Calculated properties

## potassamide (KNH2) (P21/m, #11)
r2SCAN+rVV10 results
K RMS displacement per axis at 0 K: 0.066 Å
N RMS displacement per axis at 0 K: 0.083 Å
H RMS displacement per axis at 0 K: 0.165 Å

## 4H-aluminium nitride (P63mc, #186)
r2SCAN results
r.m.s. amplitude of thermal vibration of Al along the c-axis at T = 298 K: 0.056 Å
u_rms,⊥c(Al, 298 K): 0.055 Å
r.m.s. amplitude of thermal vibration of N along the c-axis at T = 298 K: 0.058 Å
u_rms,⊥c(N, 298 K): 0.058 Å

## Y4Na5Si4O16F (I-4, #82), free carriers (electrons)
HSE06 + SOC results
peak thermoelectric power factor per relaxation time at 300 K: 2.9 ×10¹⁰ W/(m K² s)
peak thermoelectric power factor per relaxation time at 600 K: 8.1 ×10¹⁰ W/(m K² s)
peak thermoelectric power factor per relaxation time at 900 K: 14 ×10¹⁰ W/(m K² s)

## lutetium yttrium oxide (LuYO3) (C2, #5)
r2SCAN results
remark: signs depend on the cell's orientation
ionic contribution to the clamped EO tensor element r32: -0.21 pm/V
ionic contribution to the clamped EO tensor element r22: -0.09 pm/V
ionic contribution to the clamped EO tensor element r43: -0.07 pm/V
ionic contribution to the clamped EO tensor element r61: 0.01 pm/V
ionic contribution to the clamped EO tensor element r12: 0.01 pm/V
ionic contribution to the clamped EO tensor element r52: -0.01 pm/V

## CrSbO5 (C2/c, #15)
r2SCAN+U results
remark: without LO-TO splitting
highest phonon wavenumber at q = 0 (without LO–TO splitting): 926 cm^-1

## ordered Hf0.875Ti0.125O2 (P-1, #2), at 300 K
r2SCAN results
lattice component of thermal conductivity (κ_l): 5.6 W m⁻¹ K⁻¹
monoisotopic lattice thermal conductivity: 5.6 W m⁻¹ K⁻¹
lattice thermal conductivity at a crystallite size of 100 nm: 4.1 W m⁻¹ K⁻¹
lattice component of thermal diffusivity: 2.0 mm²/s
constant-volume volumetric heat capacity ρc_v: 2.75 MJ/(m³ K)
anharmonic linewidth/frequency (heat-capacity-weighted, %): 1.8

## cesium strontium vanadium oxide (Cs2SrV4O12) (P4/mmm, #123)
r2SCAN results
high-frequency relative permittivity: 3.10
ionic contribution to the dielectric constant: 4.43
refractive index (RI): 1.76
double refraction: 0.032
normal-incidence reflectance below the band gap: 0.076
electronic polarizability volume: 34.6 Å³ per formula unit

## orthorhombic lanthanum dititanate (Cmc21, #36), free carriers (electrons)
r2SCAN + SOC results
600 K Seebeck coefficient when doped to 1e+18 carriers per cubic centimeter: -696 μV/K
600 K Seebeck coefficient when doped to 1e+19 carriers per cubic centimeter: -498 μV/K
600 K Seebeck coefficient when doped to 1e+20 carriers per cubic centimeter: -304 μV/K
600 K Seebeck coefficient when doped to 1e+21 carriers per cubic centimeter: -135 μV/K

## Sr6Ge5N2 (Pmmn, #59)
r2SCAN results
√⟨u_a²⟩ of Sr at 298 K: 0.093 Å
root-mean-square displacement of strontium atoms along b at 298 K: 0.096 Å
r.m.s. amplitude of thermal vibration of Sr along the c-axis at T = 298 K: 0.095 Å
√⟨u_a²⟩ of Ge at 298 K: 0.088 Å
root-mean-square displacement of germanium atoms along b at 298 K: 0.098 Å
r.m.s. amplitude of thermal vibration of Ge along the c-axis at T = 298 K: 0.104 Å

## SrAuIn3 (I4mm)
r2SCAN results
phonon energy at 50% accumulation of the 77 K electrical resistivity: 6.9 meV

## mercury beryllium telluride (Hg2BeTe3) (Cmc21, #36), p-type conduction
r2SCAN + SOC results
remark: The undoped crystal's own electrons and holes change the coefficient by 10 μV/K or more up to 10¹⁸ per cm³ at 900 K, and the second set's often at heavier doping and lower temperature too. Those values hang on the gap, and on giving electrons and holes the same relaxation time. r2SCAN usually makes a gap too narrow. HSE06 gives these bands a gap of 0.93 eV
300 K Seebeck coefficient when doped to 1e+18 carriers per cubic centimeter: 350 μV/K
300 K Seebeck coefficient when doped to 1e+19 carriers per cubic centimeter: 181 μV/K
300 K Seebeck coefficient when doped to 1e+20 carriers per cubic centimeter: 87 μV/K
300 K Seebeck coefficient when doped to 1e+21 carriers per cubic centimeter: 23 μV/K

## KZn2(BO3)Br2 (R32)
r2SCAN results
volume: 22.4 Å3/atom